{"formula": "gadolinium-doped wurtzite Al0.67Sc0.33N (12.5% of cation sites)", "case": "stress-free, Al26Sc16Gd6N48 SQS supercell, one configuration", "xc": "r²SCAN", "remark": "the same calculation in r2SCAN+rVV10 missed its lab check", "optical dielectric constant normal to the c-axis": 5.37, "high-frequency dielectric constant parallel to the c axis": 5.57}